{"compound": "amorphous InGaZnO4", "system": "O atom (bonded to 2 Ga and 1 Zn; 3.42 Å from the defect) at an O vacancy (charge +2; the missing O was bonded to 1 Ga and 2 Zn; nearest metals Zn at 1.9 Å, Ga at 2.1 Å, Zn at 2.6 Å, Zn at 2.8 Å and Zn at 3.3 Å)", "method": "LAK on r²SCAN geometries", "remark": "such values missed their lab check; a learned potential made the glass", "quadrupole coupling C_Q of ¹⁷O [MHz]": 4.42}
{"compound": "CH3-functionalized a-SiO2 with 4.1 Si-CH3 sites per nm²", "system": "surface Si atom (bonded to 3 O, and to F of the adsorbate; 1.3 Å below the adsorbate-free surface's top heavy atom) beside reacted ClF3 (split into ClF (with no bond to the surface), CH3F (with CH3 from the slab, with no bond to the surface) and F (on Si)), adsorbed at an areal density of 0.69/nm²", "method": "r²SCAN on r²SCAN+rVV10 geometries", "remark": "one small patch, and a learned potential made the glass; other products may be lower", "Bader charge of Si (ground state) [e]": 3.23, "Bader charge of Si (with the core hole, counting its charge) [e]": 3.51}